At the r²SCAN+rVV10 level, BiInS2 [P3m1] shows a calculated Eg^SOC of 0.00 eV.